| crystal | symmetry | case | method | remark | volume [Å^3/atom] |
|---|---|---|---|---|---|
| MgScS2I | I-4m2 | - | LAK | - | 27.4 |
| PbSrFeBiO6 | F-43m | - | PBEsol | not the ground state | 13.4 |
| Zr2TiGeO8 | Cm | +3% biaxial strain in the (100) plane | PBEsol | - | 13.5 |
| Ni2AsBr | P-6m2 | - | PBE | - | 16.8 |